Computed values

- Cu4 Pt1(001) [I4/m, No. 87], 3.7 Å thick: optB88-vdW work function 5.06 eV
- Bi3 Ca2 [C2/m, No. 12]: r2SCAN+SOC (remark: doubtful: it includes the strain energy of another functional's geometry) ΔHf -0.70 eV/atom
- Al1 Ga1 P2 Se4 Te4 [P1, No. 1]: SCAN cell volume per atom 30.0 Å3/atom
- Cl4 Fe1 Li1(100) [I-4, No. 82], 8.4 Å thick: r2SCAN calculated energy band gap 2.08 eV
- Ag1 Au1 In4 [P4/mmm, No. 123]: r2SCAN electronic density of states near the Fermi level (within about 0.4 eV) 0.322 states/eV per atom
- W2Pd12InGa [I4/mmm]: PET-OMat-S (machine-learned potential) isotropic aggregate VS 2.393 km/s, θD from elastic constants 319.9 K
- AlB2-type TaB2 [P6/mmm], O substituting for B, 1 in 16: rMS-RPBEl electronic density of states near the Fermi level (within about 0.4 eV) 0.263 states/eV per atom
- Fe1 Nb2 Ta1 Zr2 [C2/m, No. 12]: BEEF-vdW cell volume per atom 18.8 Å3/atom
- triclinic bismuth tantalate, Ge substitutional on Bi (GeBi) (site 2 of 2), site fraction 1/4: r2SCAN total spin moment ms of the cell 1 Bohr magnetons, maximum local spin moment 0.205 Bohr magnetons
- Ag1 Ba2(101) [I4/mmm, No. 139], 11.7 Å thick: HSEsol+SOC electronic density of states near the Fermi level (within about 0.2 eV) 0.966 states/eV per atom
- S1 Se3 Sn1 Ti1, neutral vacant Se site (VSe) (site 5 of 6) in a sheet, simulation box of 36 atoms: LDA (remark: doubtful) work function 5.83 eV
- F7 Fe1 Na2 Ni1 [Imma, No. 74], neutral vacant Fe site (VFe), simulation box of 44 atoms: HSE06 (remark: not the ground state) total spin moment ms of the cell 20 Bohr magnetons, maximum local spin moment 4.265 Bohr magnetons